- copper-doped CdTe with a dopant concentration of 10^20.5 cm⁻³, grown at 900 °C and anion share 1: HSE (33% exact exchange) defect energies in mass action common logarithm of the number of holes per cubic centimeter 19.74, log10 of the solubility limit in cm⁻³ 20.61, solute supersaturation Δμ -0.0166 eV
- WS2, doped with 10^20.7 cm⁻³ Ta, grown at 600 °C with anion share 0.3 and 10^−3.5 bar of hydrogen, annealed at 425 °C: VASP (PBEsol) (remark: hydrogen from H2 or its compound with the anion, whichever gives it the lower chemical potential) common logarithm of the number of holes per cubic centimeter 20.70, solute supersaturation Δμ 0.0162 eV
- gallium-doped germanium with a dopant concentration of 10^20.35 cm⁻³, grown at 400 °C under a hydrogen partial pressure of 10^−1 bar and subsequently annealed at 300 °C: HSE (25% exact exchange in Si, 33% in Ge) defect energies in mass action common logarithm of the number of holes per cubic centimeter 20.35
- silicon with gallium and antimony concentrations of 10^20 and 10^16 cm⁻³ respectively, grown at 900 °C under a hydrogen partial pressure of 10^−1 bar and post-annealed at 300 °C: our DFT code (r2SCAN) common logarithm of the number of holes per cubic centimeter 20.00, log10 of the solubility limit in cm⁻³ 20.09, solute supersaturation Δμ -0.0435 eV
- aluminum-doped 4H-SiC with a doping concentration of 10^18.3 cm⁻³, annealed at 1200 °C after growth at 2200 °C, an anion share of 1 and a hydrogen pressure of 10^−1 bar: our DFT code (r2SCAN) (remark: hydrogen from H2 or its compound with the anion, whichever gives it the lower chemical potential) common logarithm of the number of holes per cubic centimeter 17.67, log10 of the compensating charge density in cm⁻³ 13.76, solute supersaturation Δμ -1.84 eV
- diamond (C), doped with 10^19 cm⁻³ B, grown at 900 °C: our DFT code (r2SCAN) common logarithm of the number of holes per cubic centimeter 17.80, log10 of the solubility limit in cm⁻³ 18.71, solute supersaturation Δμ 0.121 eV
- GaP, doped with 10^18 cm⁻³ Mg, grown at 600 °C with anion share 0.7: our DFT code (r2SCAN) common logarithm of the number of holes per cubic centimeter 17.91, acceptor binding energy 0.0392 eV, solute supersaturation Δμ 0.00773 eV
- CuGaSe2, doped with 10^18.5 cm⁻³ Na, grown at 550 °C with anion share 1 and copper share 0.3: VASP (PBEsol with hybrid band edges) common logarithm of the number of holes per cubic centimeter 17.05, log10 of the solubility limit in cm⁻³ 19.26, solute supersaturation Δμ -0.125 eV
- beryllium-doped GaP with a dopant concentration of 10^18.8 cm⁻³, grown at 900 °C and anion share 0: VASP (PBEsol) common logarithm of the number of holes per cubic centimeter 18.80, acceptor binding energy 0.0392 eV, log10 of the solubility limit in cm⁻³ 19.99, solute supersaturation Δμ -0.555 eV
- 10% CdTe-alloyed ZnTe:P (N_P = 10^17.9 cm⁻³, T_growth = 700 °C, anion share = 0.1): VASP (PBEsol with hybrid band edges) common logarithm of the number of holes per cubic centimeter 17.77, log10 of the compensating charge density in cm⁻³ 15.93, solute supersaturation Δμ -0.306 eV
- phosphorus-doped CdTe with a dopant concentration of 10^16.55 cm⁻³, grown at 450 °C and anion share 1: VASP (PBEsol) common logarithm of the number of holes per cubic centimeter 16.60, acceptor binding energy 0.0498 eV, log10 of the solubility limit in cm⁻³ 14.88, solute supersaturation Δμ 0.240 eV
- silver-doped SnSe with a dopant concentration of 10^20.37 cm⁻³, grown at 670 °C and anion share 1: VASP (PBEsol with hybrid band edges) common logarithm of the number of holes per cubic centimeter 20.17, acceptor binding energy 0.00916 eV, log10 of the compensating charge density in cm⁻³ 19.01, solute supersaturation Δμ 0.176 eV